1. Ni2Cl3Br [C2/m], sheet, 1 layer: rev-vdW-DF2 electron affinity 5.65 eV
2. BN [#187], 2D form, number of layers: 3: optB86b-vdW electron affinity 1.53 eV [measured: BN (cubic, F-43m): electron affinity -0.3 eV]
3. InOCl [#59], 2D form, thickness 1 layer: PBE+D3(BJ) electron affinity 4.99 eV
4. CeZrO2S2 [#160], 2D form, thickness 1 layer: PBE+D3(BJ) (remark: doubtful) electron affinity 5.88 eV
5. ZrTiO4 [P21], (001) surface, 5.1 Å film: r²SCAN electron affinity 1.57 eV
6. (11-20) Al2NP surface [#156], slab thickness = 6.9 Å: PBE+D3(BJ) electron affinity 3.57 eV
7. (100) InGaTe5 surface [#82], slab thickness = 15.9 Å: HSE06@PBE electron affinity 4.23 eV
8. MgH2O2, 2D form: WC electron affinity 1.09 eV
9. WSeTe, neutral vacant Se site (Va_Se) in a sheet, 36-atom host supercell: HSE06@PBE (remark: doubtful) electron affinity 3.81 eV
10. HfPt3S3Se5 [#6], 2D form, number of layers: 2: r2SCAN+rVV10 (remark: doubtful) electron affinity 4.97 eV
11. (11-20) InGa2PAs2 surface [#156], slab thickness = 8.2 Å: PBE0 electron affinity 3.33 eV
12. (110) ordered Mg0.5Zn0.5O surface [#123], slab thickness = 8.5 Å: PBEsol+D3(BJ) electron affinity 2.87 eV